Simulation summary

HSE06 on r²SCAN geometries predicts that an O atom (bonded to 1 In, 1 Ga and 1 Zn; 3.48 Å from the defect) at an O vacancy holding one H (charge +1; as H on metal; the missing O was bonded to 2 Ga and 2 Zn; nearest metals Ga at 1.8 Å, Ga at 1.9 Å, Zn at 2.6 Å, Zn at 3.3 Å and Zn at 3.6 Å) in a-InGaZnO₄ (low density, 5.24 g/cc) (remark: such values missed their lab check; a learned potential made the glass) has a ¹⁷O QCC (C_Q) of 5.18 MHz.